InGaZnO$_{4}$ (P2/m), defect pair of substitutional N on the O site and a Zn vacancy defect, with its cations ordered, on the O site with 2 Ga + 2 Zn neighbours at a mean 1.99 Å, net spin 2 μB at charge +1 and 1 μB at charge 0
functional: DD-r2SCAN
remark: one charge is never the lowest (negative U); such values missed their lab check
vertical optical ionization energy, electron to the conduction band, initial charge state 0: 2.58 eV
E$_{em}$ for hole capture at q = 0 (vertical, if radiative): 1.50 eV

alpha-Al$_{2}$O$_{3}$, substitutional Ge on the Al site, net spin 1 μB at charge -2 and 0 μB at charge -3
functional: DD-r2SCAN
remark: one charge is never the lowest (negative U); such values missed their lab check
vertical optical ionization energy, electron to the conduction band, initial charge state -3: 2.97 eV
E$_{em}$ for hole capture at q = -3 (vertical, if radiative): 7.18 eV

monoclinic HfO2 (P21/c), In on Hf's site next to interstitial H, net spin 1 μB at charge +1 and 0 μB at charge 0
functional: HSE06
remark: the host also self-traps holes; such energies were too low in their lab check
E$_{abs}$ for hole photoemission to the valence band from q = +1 (vertical): 1.94 eV

monoclinic ZrO$_{2}$, substitutional Tc on the Zr site, net spin 1 μB at charge -2 and 2 μB at charge -3
functional: r2SCAN
remark: the spin is unsure; a lower electronic state was found; one charge is never the lowest (negative U); one charge would lose its carrier to a band; such energies were too low in their lab check
vertical optical ionization energy, electron to the conduction band, initial charge state -3: 1.56 eV

HfZrO$_{4}$ (Pc), substitutional N on the O site, on the O site with 1 Hf + 2 Zr neighbours at a mean 2.11 Å, net spin 0 μB at charge +3 and 1 μB at charge +2, in a metastable form at charge +2
functional: HISS
remark: it has rearranged away from the named sites; a lower electronic state was found; the host also self-traps holes; such values missed their lab check
E$_{abs}$ for hole photoemission to the valence band from q = +3 (vertical): 6.08 eV

monoclinic Ga$_{2}$O$_{3}$, defect pair of substitutional C on the O site and an O vacancy defect, on the O site with 3 Ga neighbours at a mean 1.91 Å and the O site with 4 Ga neighbours at a mean 2.01 Å, net spin 0 μB at charge 0 and 1 μB at charge -1
functional: DD-r2SCAN
remark: one charge is never the lowest (negative U); such values missed their lab check
vertical optical ionization energy, electron to the conduction band, initial charge state -1: 2.78 eV

hexagonal La$_{2}$O$_{3}$, substitutional N on the O site, net spin 0 μB at charge +7 and 1 μB at charge +6, in a metastable form at charge +7
functional: HSE06
remark: it has rearranged away from the named sites; a lower electronic state was found; one charge is never the lowest (negative U); an unsure charge correction; one charge would lose its carrier to a band; the host also self-traps holes; such energies were too low in their lab check
E$_{abs}$ for hole photoemission to the valence band from q = +7 (vertical): 1.58 eV

anatase TiO2 (I41/amd), Zn on Ti's site, net spin 2 μB at charge +2 and 1 μB at charge +1
functional: DD-r2SCAN
remark: the same atoms are lower as another defect; the host also self-traps holes; such values missed their lab check
E$_{abs}$ for hole photoemission to the valence band from q = +2 (vertical): 2.25 eV

2H-AlN, substitutional Cl on the N site, net spin 1 μB at charge +1 and 0 μB at charge 0, in a metastable form at charge 0
functional: HISS
remark: such values missed their lab check
vertical optical ionization energy, electron to the conduction band, initial charge state 0: 2.09 eV
E$_{em}$ for hole capture at q = 0 (vertical, if radiative): 4.52 eV

cubic Y$_{2}$O$_{3}$, substitutional Ti on the Y site, on the Y site with 6 O neighbours at a mean 2.28 Å, net spin 1 μB at charge 0 and 2 μB at charge -1
functional: HISS
remark: a lower electronic state was found; such values missed their lab check
vertical optical ionization energy, electron to the conduction band, initial charge state -1: 2.09 eV

h-BN, substitutional Si on the B site, net spin 0 μB at charge +1 and 1 μB at charge 0
functional: r2SCAN
remark: such energies were too low in their lab check
vertical optical ionization energy, electron to the conduction band, initial charge state 0: 3.71 eV
E$_{em}$ for hole capture at q = 0 (vertical, if radiative): 1.08 eV

4H-SiC (P63mc), S on C's site next to interstitial C, on the hexagonal site of C, net spin 0 μB at charge 0 and 1 μB at charge -1
functional: HISS
remark: it has rearranged away from the named sites; such values missed their lab check
vertical optical ionization energy, electron to the conduction band, initial charge state -1: 0.81 eV
E$_{em}$ for hole capture at q = -1 (vertical, if radiative): 2.87 eV

quartz (SiO$_{2}$) (P3$_{2}$21), defect pair of substitutional C on the Si site and substitutional Ge on the Si site, net spin 0 μB at charge 0 and 1 μB at charge -1
functional: HISS
remark: one charge is never the lowest (negative U); such values missed their lab check
vertical optical ionization energy, electron to the conduction band, initial charge state -1: 4.16 eV
E$_{em}$ for hole capture at q = -1 (vertical, if radiative): 4.81 eV